Task: estimate the rev-vdW-DF2 result for ordered Si₀.₅Ge₀.₃₇₅Sn₀.₁₂₅ in P3m1, No. 156.
Answer: density of states within about 0.4 eV of the Fermi energy 0.087 states/eV per atom

Task: estimate the PBEsol result for Pd₃Ni₄ in R3̄m, No. 166.
Answer: density of states within about 0.4 eV of the Fermi energy 1.577 states/eV per atom, spin polarisation near the Fermi level -52.08 % and largest single-site spin moment (m_max) 0.752 Bohr magnetons